Calculated properties

H at an interstitial site in amorphous InGaZnO4 formed by cooling at 270 K/ps, average over sites; DD-PBE0 (remark: a learned potential made the glass; not checked against measurements); minimum single-hop proton migration barrier to another O, q = +1: 0.70 eV
interstitial H2 in a-Ga2O3, sites beside voids, averaged; DD-PBE0 (remark: a learned potential made the glass; not checked against measurements); lowest elementary-step barrier from H2 to a metal-bound hydrogen atom and a hydroxyl group in the 0 charge state: 0.92 eV; lowest barrier for an elementary H2 migration step at charge 0: 1.38 eV
an O vacancy in amorphous In-Ga-Zn oxide (In:Ga:Zn = 2:1:2), mean over sites; hybrid DFT (HSE06) (remark: a learned potential made the glass; not checked against measurements); Ea,min (single vacancy hop, q = +2): 0.60 eV
an O vacancy holding one H in amorphous In-Ga oxide (In:Ga = 3:1), mean over 5 sites with 4 In around the site; hybrid DFT (HSE06) (remark: a learned potential made the glass; not checked against measurements; in r2SCAN it would probably ionise first at some sites); min. single-hop energy barrier for hydroxyl formation from H bound to metal, charge state +1: 1.26 eV
molecule of H2 occupying an interstice in an amorphous oxide of Ga and Zn in the atomic ratio 1:1, sites beside voids, averaged; DFT (r2SCAN) (remark: a learned potential made the glass; not checked against measurements); lowest elementary-step barrier from H2 to a metal-bound hydrogen atom and a hydroxyl group in the 0 charge state: 0.63 eV; lowest barrier for an elementary H2 migration step at charge 0: 0.76 eV
H at an O vacancy site in amorphous Ga Zn oxide with Ga and Zn in the atomic ratio 1:2, average over sites; HSE06 (relaxed in HSE06) (remark: a learned potential made the glass; not checked against measurements); min. single-hop energy barrier for hydroxyl formation from H bound to metal, charge state +1: 1.34 eV; min. hopping barrier (single hop), H moving among metals, charge state +1: 1.85 eV
interstitial H in amorphous In-Ga-Zn oxide (In:Ga:Zn = 5:1:3), mean over 5 sites with 3 In around the hydroxyl's O; hybrid DFT (HSE06) (remark: a learned potential made the glass; not checked against measurements); minimum single-hop proton migration barrier to another O, q = +1: 0.48 eV
H at an O vacancy site in amorphous In Zn oxide with In and Zn in the atomic ratio 1:5, average over sites; HSE06 (relaxed in HSE06) (remark: a learned potential made the glass; not checked against measurements; in r2SCAN it would probably ionise first at some sites); min. single-hop energy barrier for hydroxyl formation from H bound to metal, charge state +1: 1.33 eV
an O vacancy holding two H in amorphous In-Ga-Zn oxide (In:Ga:Zn = 1:1:4), mean over sites; HISS (remark: a learned potential made the glass; not checked against measurements; a larger cell would probably lower r2SCAN's barrier at some sites); lowest single-step barrier for H2 formation from two metal-bound H atoms in charge state 0: 1.87 eV
an O vacancy holding two H in amorphous In-Ga-Zn oxide (In:Ga:Zn = 4:2:3), mean over sites; hybrid DFT (HSE06) (remark: a learned potential made the glass; not checked against measurements; in r2SCAN it would probably ionise first at some sites; a larger cell would probably lower r2SCAN's barrier at most sites); lowest single-step barrier for H2 formation from two metal-bound H atoms in charge state 0: 1.46 eV
H at an O vacancy site in amorphous In Zn oxide with In and Zn in the atomic ratio 5:1, mean of 3 sites, each with 4 In nearest neighbours; hybrid DFT (HSE06) (remark: a learned potential made the glass; not checked against measurements; in r2SCAN it would probably ionise first at most sites); min. hopping barrier (single hop), H moving among metals, charge state +1: 1.54 eV
interstitial H in amorphous In-Ga oxide (In:Ga = 1:2), mean over sites; hybrid DFT (HSE06) (remark: a learned potential made the glass; not checked against measurements; in r2SCAN it would probably ionise first at some sites; a larger cell would probably lower r2SCAN's barrier at most sites); min. single-hop energy barrier for hydroxyl formation from H bound to metal, charge state -1: 1.29 eV